DFT results

- monoclinic Tl2NiGeO5 (space group P21/m, No. 11): r2SCAN+U lead of parallel spins over the best other order -7 meV per magnetic atom
- chalcopyrite ZnGeAs2 (space group I-42d): r2SCAN meta-GGA energy of formation -0.23 eV/atom; vs measured: formation enthalpy -73.2 kJ/mol, or -0.19 eV/atom
- orthorhombic CuMgAuO2 (space group Cccm, No. 66): r2SCAN meta-GGA density 5.92 g/cm³, energy above competing phases 302 meV/atom, cohesive energy 4.14 eV/atom
- monoclinic GaZr3N5 (space group C2/m, No. 12), treated as non-magnetic: r2SCAN meta-GGA energy of formation -1.50 eV/atom
- Th4AuBi2As (space group P4/mmm), (112) surface: r2SCAN+rVV10 work function 3.46 eV
- AgSn2Bi3 (space group P3m1): r2SCAN+rVV10 density 8.41 g/cm³, energy above competing phases 22 meV/atom, cohesive energy 2.93 eV/atom, states at Fermi level 0.13 per eV per atom
- triclinic PtTiF4 (space group P-1, No. 2): r2SCAN+U (remark: the magnetic order is undecided) largest atomic moment 0.52 μB, magnetisation 0.02 T, size of the spin polarisation at Fermi level 32 %, lead of parallel spins over the best other order 0.0 meV per magnetic atom
- cubic MgTa2N4 (space group Fd-3m, No. 227): B3LYP net moment 0.00 μB/atom
- rhombohedral Ca4VO5 (space group R-3m, No. 166): r2SCANh theoretical band gap 2.60 eV
- orthorhombic BaCoN (space group Cmcm, No. 63): r2SCAN meta-GGA lead of parallel spins over the best other order -225 meV per magnetic atom
- orthorhombic Li2Hf2IrPtAlSn (space group I212121, No. 24): r2SCAN meta-GGA volume 16.1 Å³/atom
- monoclinic BeSn2N2 (space group P21, No. 4): r2SCAN+rVV10 energy of formation -0.22 eV/atom
- tetragonal Nb3NiSi2 (space group P42/mmc, No. 131): r2SCAN meta-GGA volume 15.3 Å³/atom
- tetragonal VCrC (space group P4/nmm, No. 129): r2SCAN meta-GGA energy of formation -0.34 eV/atom
- tetragonal MnFeAl2 (space group P4/mmm, No. 123), treated as non-magnetic: r2SCAN meta-GGA density 5.82 g/cm³, cohesive energy 3.72 eV/atom, states at Fermi level 1.558 per eV per atom
- triclinic Ag2Fe2ZrO5 (space group P1, No. 1): r2SCAN+U energy of formation -1.90 eV/atom
- monoclinic YAu3O6 (space group P21/c, No. 14): r2SCAN meta-GGA density 9.83 g/cm³, energy above competing phases -71 meV/atom, cohesive energy 4.33 eV/atom
- triclinic ZnPtCrO3 (space group P1, No. 1): r2SCAN+U energy of formation -1.62 eV/atom
- monoclinic YPt4In (space group C2/m, No. 12): r2SCAN meta-GGA density 14.46 g/cm³, cohesive energy 5.70 eV/atom, states at Fermi level 0.358 per eV per atom
- trigonal Pt2In2Te5 (space group P3m1, No. 156): r2SCAN+rVV10 volume 27.8 Å³/atom
- monoclinic TiGe5 (space group C2/m, No. 12): r2SCAN meta-GGA volume 20.5 Å³/atom
- orthorhombic TiMnAuP (space group Amm2, No. 38): r2SCAN+rVV10 volume 15.9 Å³/atom
- monoclinic MgCdGe2As2P2 (space group C2, No. 5): r2SCAN+rVV10 net moment 0.00 μB/atom
- orthorhombic NaSrP (space group Pnma, No. 62): HSE06 hybrid DFT theoretical least direct gap 2.11 eV